Simulation summary

crystal & space group & method & mean layer spacing [angstrom] \\
\hline
ZrHfS$_3$Se & Cm & PBE+D3(BJ) & 5.837 \\
Ge$_2$BiSb$_3$Te$_8$ & Pm & rev-vdW-DF2 & 13.79 \\
Ga$_3$TlGe$_4$Te$_4$ & Cm & PBE+D3(BJ) & 11.68 \\
MoW$_2$S$_3$Se$_3$ & Cm & PBE+D3(BJ) & 6.227 \\
AgSO3F & C2/m & PBE+D3(BJ) & 4.697 \\
ordered Bi2S0.5Se0.5Te2 & C2/m & PBE+D3(BJ) & 9.872 \\
TiHfSSe$_3$ & Pm & PBE+D3(BJ) & 5.907 \\
ordered Hf$_{0.75}$Zr$_{0.25}$Se$_2$ & P2/m & PBE+D3(BJ) & 6.067 \\
ordered MoS$_{0.75}$Te$_{1.25}$ & Pm & PBE+D3(BJ) & 13.33 \\
Nb$_2$InScS$_4$Se$_4$ & Cm & PBE+D3(BJ) & 5.828 \\
ordered W$_{0.5}$Mo$_{0.5}$Te$_2$ & Pm & PBE+D3(BJ) & 6.660 \\
WMoSe2Te2 & Pm & rev-vdW-DF2 & 6.961 \\
LuVAs2Cl2 & Pm & PBE+D3(BJ) & 6.135 \\
VSn2S3Se3 & Cm & PBE+D3(BJ) & 5.753 \\
MoTaSe$_4$ & Cm & r²SCAN+rVV10 & 6.402 \\
GaLiCl$_4$ & C2/m & PBE+D3(BJ) & 5.812 \\
ordered Hf$_{0.5}$Zr$_{0.5}$Se$_3$ & Pm & PBE+D3(BJ) & 9.258 \\
HfZr2VSe8 & C2/m & PBE+D3(BJ) & 5.974 \\
WMoSe3Te & C2/m & PBE+D3(BJ) & 6.536 \\
BiSbTe$_3$ & P2/m & PBE+D3(BJ) & 10.05 \\
SnHfSe$_2$Te$_2$ & Pm & PBE+D3(BJ) & 6.455 \\
Sn$_2$NbSe$_6$ & C2/m & PBE+D3(BJ) & 5.863 \\
SnHfS$_3$Se & Cm & PBE+D3(BJ) & 5.857 \\
Hf$_3$S$_4$Se$_2$ & Cm & PBE+D3(BJ) & 5.885 \\
Ge$_2$Bi$_3$SbTe$_8$ & Pm & rev-vdW-DF2 & 13.79 \\
HfZrS4 & P21/m & PBE+D3(BJ) & 5.736 \\
ordered Nb$_{0.5}$Ta$_{0.5}$O$_2$ & Cm & PBE+D3(BJ) & 4.877 \\
BiSb$_3$Se$_2$Te$_4$ & Cm & PBE+D3(BJ) & 9.809 \\
W2Se3S & Cm & r²SCAN+D3(BJ) & 6.474 \\
ReMoSe$_4$ & Cm & PBE+D3(BJ) & 6.386 \\
ZrHfSeS$_5$ & Pm & PBE+D3(BJ) & 9.038 \\
Sn$_2$HfS$_5$Se & Cm & PBE+D3(BJ) & 5.878 \\